At the HSE level, P21/c Hf0.5Zr0.5O2 with 12.5% of the cations replaced by Sc and 12.5% by Ta (zero external stress, random alloy modelled by one Hf12Zr12Sc4Ta4O64 SQS) (remark: not checked against measurements) shows a shortest edge of the pseudocubic cell of 5.110 Å, a middle edge of the pseudocubic cell of 5.159 Å and a longest edge of the pseudocubic cell of 5.288 Å. At the DFT-LDA level, monoclinic (P21/c) Hf0.5Zr0.5O2 with Ga on 6.25% of the cation sites and compensating vacancies on 1.56% of the O sites (clamped to the polar phase's (111) plane at +2% biaxial strain, in its own lowest orientation, one quasi-random Hf15Zr15Ga2O63 cell) (remark: not checked against measurements) shows a shortest edge of the pseudocubic cell of 4.903 Å, a middle edge of the pseudocubic cell of 5.064 Å and a longest edge of the pseudocubic cell of 5.245 Å. At the DFT-LDA level, the P42/nmc tetragonal modification of Hf0.5Zr0.5O2 (Hf16Zr16O64 SQS supercell, one configuration, matched to the polar phase's (001) plane at 0% biaxial strain, own lowest-energy orientation) (remark: not checked against measurements) shows a shortest edge of the pseudocubic cell of 4.997 Å, a middle edge of the pseudocubic cell of 5.011 Å and a longest edge of the pseudocubic cell of 5.198 Å. According to HSE, P42/nmc tetragonal Hf0.5Zr0.5O2, Mg on 6.25% of cation sites, compensating O vacancies on 3.12% of O sites (zero external stress, random alloy modelled by one Hf15Zr15Mg2O62 SQS) (remark: not checked against measurements; the tetragonal cell is distorted, and is tetragonal only on average) has a shortest edge of the pseudocubic cell of 5.082 Å, a middle edge of the pseudocubic cell of 5.082 Å and a longest edge of the pseudocubic cell of 5.158 Å. At the r²SCAN level, P21/c ZrO2 co-doped with 3.12% La and 3.12% Ga on the cation sublattice, charge-compensated by vacancies on 1.56% of O sites (zero external stress, random alloy modelled by one Zr30LaGaO63 SQS) (remark: not checked against measurements) shows a shortest edge of the pseudocubic cell of 5.160 Å, a middle edge of the pseudocubic cell of 5.217 Å and a longest edge of the pseudocubic cell of 5.348 Å. At the GGA-PBEsol level, tetragonal (P42/nmc) Hf0.5Zr0.5O2 with La on 12.5% of the cation sites, Ce on 6.25% of the cation sites and compensating vacancies on 3.12% of the O sites (stress-free, one quasi-random Hf13Zr13La4Ce2O62 cell) (remark: not checked against measurements; the tetragonal cell is distorted, and is tetragonal only on average) shows a shortest edge of the pseudocubic cell of 5.165 Å, a middle edge of the pseudocubic cell of 5.171 Å and a longest edge of the pseudocubic cell of 5.205 Å. At the r2SCAN+rVV10 level, Cd-doped antipolar orthorhombic Pbca Hf0.5Zr0.5O2 with 9.38% Cd on the cation sites and 4.69% charge-compensating O vacancies on the O sites (zero external stress, random alloy modelled by one Zr15Hf14Cd3O61 SQS) (remark: not checked against measurements) shows a shortest edge of the pseudocubic cell of 5.044 Å, a middle edge of the pseudocubic cell of 5.114 Å and a longest edge of the pseudocubic cell of 5.200 Å. At the r2SCAN+rVV10 level, antipolar orthorhombic (Pbca) Hf0.5Zr0.5O2 with Al on 6.25% of the cation sites, Si on 3.12% of the cation sites and compensating vacancies on 1.56% of the O sites (stress-free, one quasi-random Zr15Hf14Al2SiO63 cell) (remark: not checked against measurements) shows a shortest edge of the pseudocubic cell of 5.008 Å, a middle edge of the pseudocubic cell of 5.048 Å and a longest edge of the pseudocubic cell of 5.183 Å.